CaF2 (No. 12) / DFT-r2SCAN / magnetic moment per atom 0.00 Bohr magnetons per atom
GdAlO2 (No. 11) / DFT-r2SCAN / magnetic moment per atom 0.00 Bohr magnetons per atom
TiAg5Hg (No. 99), NSP calculation / DFT-r2SCAN / crystal density 10.62 g/cm3 / cohesion energy 2.79 eV/atom / DOS(EF) 0.504 per eV per atom
Cu2MnIn2V4O16 (No. 12) / r2SCAN+U / volume per atom 12.1 Å3/atom
Cu3O2(BO3) (No. 14) / DFT-r2SCAN / crystal density 5.46 g/cm3 / decomposition energy (negative if stable) 25 meV/atom / cohesion energy 4.78 eV/atom
SrMn2GaGe (No. 107) / DFT-r2SCAN / magnetic moment per atom 0.00 Bohr magnetons per atom
BeZnP2 (Cmcm) / DFT-r2SCAN / volume per atom 16.5 Å3/atom
La2Co2S5 (No. 6) / r2SCAN+rVV10 / formation enthalpy -1.57 eV/atom
Sc2MgFe (I4/mmm) / DFT-r2SCAN / calculated bandgap energy 0.00 eV
KLiLa5MoTc4O18 (Pc) / DFT-HSE06 (remark: the magnetic order is undecided) / magnetic moment per atom 0.10 Bohr magnetons per atom
Ca2ZrS4 (No. 55) / r2SCAN+rVV10 / bulk elastic modulus 65 GPa
Si3BP5 (No. 16) / r2SCAN+rVV10 / volume per atom 16.8 Å3/atom
CsFe12Si16O48 (No. 5) / r2SCAN+U+rVV10 / maximum local magnetic moment 3.92 Bohr magnetons / μ_0M_s 0.01 T / magnetic energy difference ΔE = E_other − EFM (lowest-energy other order) -38 meV per magnetic atom
Sc2CO (P63mc) / DFT-r2SCAN / crystal density 3.63 g/cm3 / cohesion energy 6.66 eV/atom
Sc2O2(SeO3) (No. 14), NSP calculation / r2SCAN+rVV10 / volume per atom 14.7 Å3/atom
Hf3V8Cr (No. 115) / r2SCAN+Gutzwiller / ratio of the Gutzwiller effective mass to the band mass 1.09 / r.m.s. on-site magnetic moment per Cartesian component at the largest-moment site (Gutzwiller method) 2.02 Bohr magnetons